tetragonal ordered Hf0.75Zr0.25O2 (P-4m2), ε_biax = -1.5% in the (100) plane; GGA-PBE; unit-cell parameter c: 10.34 angstrom; theoretical density: 9.341 g cm⁻³; average nearest-neighbor distance: 2.075 angstrom; distance from oxygen to the closest atom in its first coordination shell: 2.065 angstrom; maximum distance from O to its first-shell neighbors: 2.096 angstrom; lattice strain Δd/d0 of the (100) planes: 1.204 %
MnS (P63/mmc), -2.4% uniaxial strain along [11-20]; GGA-PBE; unit-cell parameter c: 5.945 angstrom; theoretical density: 4.571 g cm⁻³; average nearest-neighbor distance: 2.500 angstrom; distance from sulfur to the closest atom in its first coordination shell: 2.500 angstrom; maximum distance from S to its first-shell neighbors: 2.531 angstrom [expt.: unstrained MnS (cubic): density = 3.99 g/cm³ (298 K)]